DFT results

crystal	symmetry	case	theory	remark	result
orthorhombic Y4C5	Pbam	P_C (site 1 of 3), 1 of 20 replaced	AM05	doubtful: it includes the strain energy of another functional's geometry	energy of substitution -1.93 eV
monoclinic Ni7Pd3 (100)	C2/m	12.7 Å thin film	PBEsol	-	net spin moment 0.61 μB per atom
tetragonal ordered MnAlSi0.75Ge0.25	I4mm	-	r2SCAN	-	mean density of states in a window of roughly ±0.4 eV centred on EF 0.346 states/eV per atom; spin polarization P close to the Fermi level -6.38 %; largest single-site spin moment (m_max) 1.974 μ_B
hexagonal ReTaSi (10-10)	P-62m	17.8 Å thin film	HSE06	-	mean density of states in a window of roughly ±0.2 eV centred on EF 0.294 states/eV per atom